Computed values

- amorphous InGaZnO4 (cooled at 3 K/ps), O atom (bonded to 1 In, 1 Ga and 1 Zn at 1.86 to 2.08 Å), defect-free, quenched sample 3: r²SCAN with semicore states (remark: such values missed their lab check; a learned potential made the glass) ¹⁷O quadrupolar coupling constant C_Q 4.39 MHz
- amorphous In-Ga-Zn oxide (In:Ga:Zn = 2:2:1), O atom (bonded to 1 In and 2 Ga at 1.85 to 2.16 Å), defect-free, quenched sample 1: LAK on r²SCAN geometries (remark: such values missed their lab check; a learned potential made the glass) ¹⁷O quadrupolar coupling constant C_Q 5.19 MHz
- amorphous In-Zn-O with In:Zn = 1:1, O atom (bonded to 1 In and 2 Zn at 1.91 to 2.16 Å), defect-free, quenched sample 4: r²SCAN with semicore states (remark: such values missed their lab check; a learned potential made the glass) ¹⁷O quadrupolar coupling constant C_Q 3.87 MHz
- amorphous In-Ga-Zn oxide (In:Ga:Zn = 1:3:2), O atom (bonded to 1 In, 1 Ga and 2 Zn; 2.67 Å from the defect) at an O vacancy (charge 0; the missing O was bonded to 1 Ga and 3 Zn; nearest metals Zn at 1.4 Å, Ga at 1.6 Å, Zn at 2.0 Å, Zn at 2.0 Å and Ga at 3.1 Å): HSE06 on r²SCAN geometries (remark: such values missed their lab check; a learned potential made the glass; the sign means little, as η is near 1) ¹⁷O quadrupolar coupling constant C_Q 3.31 MHz
- amorphous indium gallium zinc oxide with an atomic ratio of In:Ga:Zn = 4:2:3, O atom (bonded to 2 In and 2 Zn; 2.53 Å from the defect) at an O vacancy holding one H (charge -1; as H on metal; the missing O was bonded to 3 In; nearest metals In at 1.4 Å, In at 2.1 Å, In at 2.3 Å, Zn at 2.9 Å and Zn at 3.3 Å): LAK on r²SCAN geometries (remark: such values missed their lab check; a learned potential made the glass; it may ionize in a larger cell; metals trap two of the electrons, and in HSE06 such forms are almost never as stable as charge +1) ¹⁷O quadrupolar coupling constant C_Q 2.44 MHz
- amorphous In-Ga-Zn oxide (In:Ga:Zn = 5:1:3), O atom (bonded to 3 In and 1 Zn; 3.62 Å from the defect) at interstitial H (charge +1; as a hydroxyl; nearest metals Zn at 2.3 Å, Zn at 2.6 Å, In at 2.6 Å, In at 2.6 Å and Ga at 2.8 Å): LAK on r²SCAN geometries (remark: such values missed their lab check; a learned potential made the glass) ¹⁷O quadrupolar coupling constant C_Q -0.70 MHz
- amorphous In-Ga-O with In:Ga = 1:1, O atom (bonded to 2 In and 2 Ga; 2.82 Å from the defect) at an O vacancy (charge 0; the missing O was bonded to 1 In and 2 Ga; nearest metals Ga at 1.6 Å, In at 1.6 Å, Ga at 2.7 Å, Ga at 3.0 Å and In at 3.2 Å): HSE06 on r²SCAN geometries (remark: such values missed their lab check; a learned potential made the glass) ¹⁷O quadrupolar coupling constant C_Q -2.46 MHz
- amorphous In-Ga-Zn oxide (In:Ga:Zn = 2:1:1), O atom (bonded to 3 In and 1 Ga at 1.83 to 2.33 Å), defect-free, quenched sample 4: r2SCAN (remark: such values missed their lab check; a learned potential made the glass) ¹⁷O quadrupolar coupling constant C_Q -2.49 MHz, quadrupolar asymmetry parameter ηQ 0.65
- amorphous indium gallium zinc oxide with an atomic ratio of In:Ga:Zn = 5:1:6, O atom (of a hydroxyl; neighbours In at 2.16 Å (which has 6 O), Zn at 2.16 Å (5 O), Zn at 2.18 Å (5 O); H at 0.966 Å; 0.97 Å from the defect) at interstitial H (charge +1; as a hydroxyl; nearest metals Zn at 2.6 Å, Zn at 2.6 Å, In at 2.6 Å, Zn at 2.8 Å and Zn at 2.8 Å): r2SCAN (remark: such values missed their lab check; a learned potential made the glass; includes a lasting rearrangement of the glass) ¹⁷O quadrupolar coupling constant C_Q -7.04 MHz, quadrupolar asymmetry parameter ηQ 0.61
- amorphous In-Ga-Zn oxide (In:Ga:Zn = 1:1:2), O atom (bonded to 1 In, 1 Ga and 1 Zn; 2.65 Å from the defect) at an O vacancy (charge +2; the missing O was bonded to 2 In and 2 Zn; nearest metals Zn at 2.0 Å, In at 2.4 Å, In at 2.4 Å, Zn at 3.0 Å and Ga at 3.4 Å): LAK on r²SCAN geometries (remark: such values missed their lab check; a learned potential made the glass; includes a lasting rearrangement of the glass) ¹⁷O quadrupolar coupling constant C_Q 4.56 MHz